Calculated properties

noncentrosymmetric orthorhombic Pca2₁ polymorph of ZrO₂, 0% biaxially strained (011) film, homogeneous polarization reversal by polar/spacer layer interchange by r2SCAN (remark: not checked against measurements) => switching barrier 41.7 meV per formula unit, spontaneous polarization (half the charge switched along c) 51.7 μC/cm²
vacancy-compensated Ba-doped Pca2₁ Hf₀.₅Zr₀.₅O₂, Ba on 6.25% of cation sites and vacancies on 3.12% of O sites, (111) film, +2% biaxial strain, Hf₁₅Zr₁₅Ba₂O₆₂ SQS cell, homogeneous polarization switching via Pbcm with O crossing the cation planes by r2SCAN (remark: not checked against measurements; the polar phase is strongly distorted) => switching barrier 147.6 meV per formula unit, energy of the reversed state relative to the start, with the dopants left in place 7.7 meV per formula unit, spontaneous polarization (half the charge switched along c) 72.7 μC/cm²
vacancy-compensated Y-doped Pca2₁ HfO₂, Y on 12.5% of cation sites and vacancies on 3.12% of O sites, (001) thin film, in-plane biaxial strain -2%, one Hf₂₈Y₄O₆₂ quasirandom supercell, homogeneous ferroelectric switching along the polar/spacer layer-exchange path by HSE06 on r²SCAN+rVV10 geometries (remark: not checked against measurements; includes an atom's hop to another site) => switching barrier 49.9 meV per formula unit
ZrO₂ (orthorhombic, Pca21, polar) with 6.25% of the anions replaced by Se, tetragonal-phase-mediated homogeneous ferroelectric switching, Zr₃₂O₆₀Se₄ supercell, zero external stress by PBEsol (remark: not checked against measurements; the tetragonal structure is no minimum here, so the path may pass by others) => switching barrier 188.5 meV per formula unit, energy of the reversed state relative to the start, with the dopants left in place -0.1 meV per formula unit, spontaneous polarization (half the charge switched along c) 61.5 μC/cm²
ZrO₂ (orthorhombic, Pca21, polar) with 6.25% of the anions replaced by S, crossing pathway (O through the cation planes, via Pbcm), uniform ferroelectric switching in a Zr₃₂O₆₀S₄ supercell at zero stress by r²SCAN+rVV10 (remark: not checked against measurements) => switching barrier 65.6 meV per formula unit, energy of the reversed state relative to the start, with the dopants left in place -0.2 meV per formula unit, spontaneous polarization (half the charge switched along c) 51.5 μC/cm²
HfO₂ (orthorhombic, Pca21, polar) with 1.56% of the anions replaced by Se, crossing pathway (O through the cation planes, via Pbcm), uniform ferroelectric switching in a Hf₃₂O₆₃Se supercell at zero stress by HSE06 on r²SCAN+rVV10 geometries (remark: not checked against measurements) => switching barrier 169.7 meV per formula unit
wurtzite AlN co-doped with Mg (16.7% of cation sites) and Hf (16.7% of cation sites), (0001) film biaxially strained by -1%, one Al₃₂Mg₈Hf₈N₄₈ SQS, P reversal in 48 f.u., lowest path found, path unconstrained by PBEsol (remark: not checked against measurements) => switching barrier 68.5 meV per formula unit
polar orthorhombic (Pca21) HfO2 with Y on 6.25% of the cation sites and Nb on 6.25% of the cation sites, (001) film at -2% biaxial strain, one quasi-random Hf28Y2Nb2O64 cell, uniform polarization reversal through the tetragonal structure by LDA (remark: not checked against measurements) => switching barrier 61.5 meV per formula unit, energy of the reversed state relative to the start, with the dopants left in place -3.6 meV per formula unit, spontaneous polarization (half the charge switched along c) 61.7 μC/cm²
wurtzite Al0.67Sc0.33N with P on 2.08% of the anion sites, stress-free, one quasi-random Al32Sc16PN47 cell, uniform polarization reversal through the layered hexagonal structure by LDA (remark: not checked against measurements) => switching barrier 75.5 meV per formula unit, energy of the reversed state relative to the start, with the dopants left in place 11.2 meV per formula unit, spontaneous polarization (half the charge switched along c) 105.4 μC/cm²
vacancy-compensated Ba-doped Pca2₁ ZrO₂, Ba on 6.25% of cation sites and vacancies on 3.12% of O sites, (001) film, -2% biaxial strain, Zr₃₀Ba₂O₆₂ SQS cell, homogeneous polarization switching via Pbcm with O crossing the cation planes by r²SCAN+rVV10 (remark: not checked against measurements) => switching barrier 103.1 meV per formula unit, energy of the reversed state relative to the start, with the dopants left in place 0.1 meV per formula unit, spontaneous polarization (half the charge switched along c) 56.8 μC/cm²
wurtzite GaN co-doped with Mg (16.7% of cation sites) and Hf (16.7% of cation sites), (0001) epitaxial film, biaxial strain of 0%, alloy modelled by one Ga₃₂Mg₈Hf₈N₄₈ SQS, spatially uniform P reversal passing through hexagonal BN-like layers by r²SCAN+rVV10 (remark: not checked against measurements) => switching barrier 344.3 meV per formula unit, energy of the reversed state relative to the start, with the dopants left in place -1.3 meV per formula unit, spontaneous polarization (half the charge switched along c) 120.6 μC/cm²
wurtzite ZnO with Ge on 4.17% of the cation sites and compensating vacancies on 4.17% of the cation sites, stress-free, one quasi-random Zn44Ge2O48 cell, lowest unconstrained path found for polarization reversal in 48 formula units by PBEsol (remark: not checked against measurements) => switching barrier 36.3 meV per formula unit
Zn-doped wurtzite BeO with Zn on 16.7% of cation sites, zero stress, one Be₄₀Zn₈O₄₈ SQS supercell, best unconstrained minimum-energy path found for switching 48 f.u. by r²SCAN+rVV10 (remark: not checked against measurements) => switching barrier 59.2 meV per formula unit
wurtzite GaN co-doped with Ca (8.33% of cation sites) and Nb (4.17% of cation sites), no applied stress, one quasirandom Ga₄₂Ca₄Nb₂N₄₈ supercell, single-domain homogeneous reversal by way of the h-BN-type structure by LDA (remark: not checked against measurements) => switching barrier 360.8 meV per formula unit, energy of the reversed state relative to the start, with the dopants left in place 4.1 meV per formula unit, spontaneous polarization (half the charge switched along c) 128.9 μC/cm²
wurtzite GaN co-doped with Zn (16.7% of cation sites) and Ti (16.7% of cation sites), (0001) film biaxially strained by 0%, one Ga₃₂Zn₈Ti₈N₄₈ SQS, P reversal in 48 f.u., lowest path found, path unconstrained by LDA (remark: not checked against measurements) => switching barrier 98.3 meV per formula unit
Al₀.₆₇Sc₀.₃₃N:As (wurtzite, 8.33% of anion sites substituted), zero stress, one Al₃₂Sc₁₆N₄₄As₄ SQS supercell, best unconstrained minimum-energy path found for switching 48 f.u. by LDA (remark: not checked against measurements) => switching barrier 56.1 meV per formula unit
polar Pca2₁ phase of HfO₂ with 6.25 cat.% Gd and F on 3.12% of anion sites, zero stress, one Hf₃₀Gd₂O₆₂F₂ SQS supercell, best unconstrained minimum-energy path found for switching 32 f.u. by PBEsol (remark: not checked against measurements) => switching barrier 55.0 meV per formula unit
polar o-ZrO₂ co-doped on the cation sublattice with Sc (3.12%) and V (3.12%), no applied stress, one quasirandom Zr₃₀ScVO₆₄ supercell, single-domain homogeneous reversal, Pbcm-mediated, O crossing from one side of the cation planes to the other by LDA (remark: not checked against measurements) => switching barrier 121.5 meV per formula unit, energy of the reversed state relative to the start, with the dopants left in place -0.8 meV per formula unit, spontaneous polarization (half the charge switched along c) 69.9 μC/cm²
Ce-alloyed polar Pca2₁ ZrO₂ with Ce on 12.5% of cation sites, (001) thin film, in-plane biaxial strain 0%, one Zr₂₈Ce₄O₆₄ quasirandom supercell, homogeneous ferroelectric switching along the polar/spacer layer-exchange path by PBEsol (remark: not checked against measurements) => switching barrier 23.5 meV per formula unit, energy of the reversed state relative to the start, with the dopants left in place 4.8 meV per formula unit, spontaneous polarization (half the charge switched along c) 47.6 μC/cm²
vacancy-compensated Ba-doped Pca2₁ HfO₂, Ba on 6.25% of cation sites and vacancies on 3.12% of O sites, (001) film biaxially strained by 0%, one Hf₃₀Ba₂O₆₂ SQS, P reversal in 32 f.u., lowest path found, path unconstrained by r²SCAN+rVV10 (remark: not checked against measurements) => switching barrier 25.4 meV per formula unit
vacancy-compensated Ga-doped Pca2₁ ZrO₂, Ga on 6.25% of cation sites and vacancies on 1.56% of O sites, (001) film, +3% biaxial strain, Zr₃₀Ga₂O₆₃ SQS cell, homogeneous polarization switching via Pbcm with O crossing the cation planes by LDA (remark: not checked against measurements; the polar phase is strongly distorted) => switching barrier 139.9 meV per formula unit, energy of the reversed state relative to the start, with the dopants left in place 7.3 meV per formula unit, spontaneous polarization (half the charge switched along c) 73.4 μC/cm²
wurtzite AlN co-doped with Ga (12.5% of cation sites) and Gd (12.5% of cation sites), zero stress, one Al₃₆Ga₆Gd₆N₄₈ SQS supercell, best unconstrained minimum-energy path found for switching 48 f.u. by PBEsol (remark: not checked against measurements) => switching barrier 69.0 meV per formula unit
wurtzite AlN with Mg on 16.7% of the cation sites and Si on 16.7% of the cation sites, (0001) film at +2% biaxial strain, one quasi-random Al32Mg8Si8N48 cell, lowest unconstrained path found for polarization reversal in 48 formula units by HSE06 on r²SCAN+rVV10 geometries (remark: not checked against measurements) => switching barrier 77.6 meV per formula unit
vacancy-compensated Ca-doped Pca2₁ Hf₀.₇₅Zr₀.₂₅O₂, Ca on 3.12% of cation sites and vacancies on 1.56% of O sites, zero stress, one Hf₂₃Zr₈CaO₆₃ SQS supercell, best unconstrained minimum-energy path found for switching 32 f.u. by HSE06 on r²SCAN+rVV10 geometries (remark: not checked against measurements) => switching barrier 48.7 meV per formula unit
vacancy-compensated Er-doped Pca2₁ Hf₀.₅Zr₀.₅O₂, Er on 6.25% of cation sites and vacancies on 1.56% of O sites, (111)-oriented film at -2% epitaxial strain, biaxial, one Hf₁₅Zr₁₅Er₂O₆₃ special quasirandom structure, uniform switching through the t-phase by r2SCAN (remark: not checked against measurements) => switching barrier 42.7 meV per formula unit, energy of the reversed state relative to the start, with the dopants left in place 17.8 meV per formula unit, spontaneous polarization (half the charge switched along c) 50.5 μC/cm²
polar orthorhombic (Pca21) Hf0.75Zr0.25O2 with Sr on 6.25% of the cation sites and compensating vacancies on 3.12% of the O sites, stress-free, one quasi-random Hf23Zr7Sr2O62 cell, uniform polarization reversal through the tetragonal structure by r2SCAN (remark: not checked against measurements; the tetragonal structure is distorted) => switching barrier 66.4 meV per formula unit, energy of the reversed state relative to the start, with the dopants left in place 64.8 meV per formula unit, spontaneous polarization (half the charge switched along c) 40.4 μC/cm²
vacancy-compensated Ca-doped Pca2₁ Hf₀.₅Zr₀.₅O₂, Ca on 6.25% of cation sites and vacancies on 3.12% of O sites, (111) thin film, in-plane biaxial strain +2%, one Hf₁₅Zr₁₅Ca₂O₆₂ quasirandom supercell, homogeneous ferroelectric switching along the polar/spacer layer-exchange path by r²SCAN+rVV10 (remark: not checked against measurements) => switching barrier 35.4 meV per formula unit, energy of the reversed state relative to the start, with the dopants left in place 28.9 meV per formula unit, spontaneous polarization (half the charge switched along c) 38.1 μC/cm², spontaneous polarization (normal to the film) 21.5 μC/cm²
Cd-doped wurtzite ZnO with Cd on 8.33% of cation sites, (0001) film biaxially strained by +2%, one Zn₄₄Cd₄O₄₈ SQS, P reversal in 48 f.u., lowest path found, path unconstrained by r2SCAN (remark: not checked against measurements) => switching barrier 50.9 meV per formula unit
Ce-alloyed polar Pca2₁ Hf₀.₅Zr₀.₅O₂ with Ce on 12.5% of cation sites, (001) thin film, in-plane biaxial strain -2%, one Hf₁₄Zr₁₄Ce₄O₆₄ quasirandom supercell, homogeneous ferroelectric switching along the polar/spacer layer-exchange path by PBEsol (remark: not checked against measurements) => switching barrier 32.7 meV per formula unit, energy of the reversed state relative to the start, with the dopants left in place 6.4 meV per formula unit, spontaneous polarization (half the charge switched along c) 52.9 μC/cm²
Ce-alloyed polar Pca2₁ ZrO₂ with Ce on 6.25% of cation sites, (001) film, +2% biaxial strain, Zr₃₀Ce₂O₆₄ SQS cell, homogeneous polarization switching via Pbcm with O crossing the cation planes by PBEsol (remark: not checked against measurements) => switching barrier 140.9 meV per formula unit, energy of the reversed state relative to the start, with the dopants left in place -0.1 meV per formula unit, spontaneous polarization (half the charge switched along c) 71.3 μC/cm²
polar orthorhombic (Pca21) Hf0.5Zr0.5O2 with Sr on 6.25% of the cation sites and Ta on 12.5% of the cation sites, stress-free, one quasi-random Hf13Zr13Ta4Sr2O64 cell, uniform polarization reversal through the tetragonal structure by r2SCAN (remark: not checked against measurements) => switching barrier 46.5 meV per formula unit, energy of the reversed state relative to the start, with the dopants left in place -16.1 meV per formula unit, spontaneous polarization (half the charge switched along c) 47.6 μC/cm²
wurtzite GaN co-doped with Ca (8.33% of cation sites) and Ti (8.33% of cation sites), (0001) epitaxial film, biaxial strain of +2%, alloy modelled by one Ga₄₀Ca₄Ti₄N₄₈ SQS, spatially uniform P reversal passing through hexagonal BN-like layers by LDA (remark: not checked against measurements) => switching barrier 345.5 meV per formula unit, energy of the reversed state relative to the start, with the dopants left in place 9.2 meV per formula unit, spontaneous polarization (half the charge switched along c) 121.7 μC/cm²